Simulation summary

## Si(NMe2)4 adsorbed on α-cristobalite SiO2(101) with 4.9 single silanols per nm², intact molecule, surface coverage 0.61 nm^-2
r²SCAN+rVV10 results
shortest H-bond distance r(H···N), surface O-H donor: 1.65 Å
largest change in d(Si–N) from the free to the adsorbed molecule: 0.041 Å
largest change in d(C–N) from the free to the adsorbed molecule: 0.022 Å

## hafnium oxide [Pca2₁, no. 29], nearest-neighbor Si_{Hf}–Hᵢ pair, charge -1, C1 symmetry, local vibrational mode: the 2nd highest of 6, a bend or wag of H across its bond to Si
RPBE at r²SCAN's lattice results
harmonic wavenumber: 946 cm^-1

## vacuum-separated Hf₀.₅Zr₀.₅O₂ (110) slab containing 4 cation planes and constructed from the tetragonal structure (space group P42/nmc), indexed on a 3.6 × 3.6 × 5.2 Å cell, Hf and Zr in alternate planes, in-plane lattice relaxed, with areas as cut, bare, held to its symmetry
HSE06 on r²SCAN+rVV10 geometries results
remark: not checked against measurements; keeps its phase only while its symmetry is held; the k-mesh can miss a band edge
ionisation energy (mean of both faces): 8.36 eV
electron affinity averaged over both surfaces: 3.78 eV
calculated band gap E_g (counting any surface states): 4.6 eV

## gas-phase reaction Sn(dmamp)2 → Sn(dmamp) + dmamp, dmamp: 1-dimethylamino-2-methyl-2-propoxo
a collision-limit estimate on ωB97M(2)//PBE0-D3(BJ) results
remark: not checked against measurements
upper bound on log10(k∞/s⁻¹) at 200 °C: -22.7
upper bound on log10(k∞/s⁻¹) at 300 °C: -14.9
upper bound on log10(k∞/s⁻¹) at 400 °C: -9.4

## isolated neutral F–Br atom pair, lowest electronic state found, interaction energy divided by the bare nuclear Coulomb repulsion
scalar-relativistic r²SCAN results
remark: not checked against measurements
screening function at r = 0.15 Å: 0.346
screening function at r = 0.2 Å: 0.267
screening function at r = 0.25 Å: 0.214
screening function at r = 0.3 Å: 0.169
screening function at r = 0.35 Å: 0.134
screening function at r = 0.4 Å: 0.107

## gas-phase ion-pair formation e⁻ + AlMe2(OEt) → AlMe(OEt)⁺ + CH3⁻ + e⁻
PBE0-D3(BJ)//ωB97X-D3(BJ) results
remark: not checked against measurements
0 K thermochemical threshold energy: 9.84 eV

## molybdenum phosphide [P6̄m2, no. 187], free-standing 1.78 nm thick (11-20) film, 11-atomic-layer film with current flowing along [0001] at 300 K
PBEsol on rescaled r²SCAN geometries results
remark: not checked against measurements; functionals differ widely on its moments
ballistic electrical conductance per unit width with a rigid -0.2 eV shift of the Fermi level: 11.5 G₀/nm
ballistic electrical conductance per unit width with a rigid -0.1 eV shift of the Fermi level: 11.1 G₀/nm
ballistic electrical conductance per unit width with a rigid +0.1 eV shift of the Fermi level: 13.7 G₀/nm
ballistic electrical conductance per unit width with a rigid +0.2 eV shift of the Fermi level: 13.7 G₀/nm

## amorphous 1:1:4 indium-gallium-zinc oxide, In atom (bonded to 5 O; to 6 O without the defect; 2.29 Å from the defect) at an O vacancy (charge 0; the missing O was bonded to 1 In and 3 Zn; nearest metals Zn at 1.5 Å, Zn at 1.7 Å, Zn at 1.8 Å, In at 2.3 Å and Zn at 3.3 Å)
LAK on r²SCAN geometries results
remark: such values missed their lab check, which had only other elements; a learned potential made the glass
¹¹⁵In quadrupolar coupling constant C_Q: -387 MHz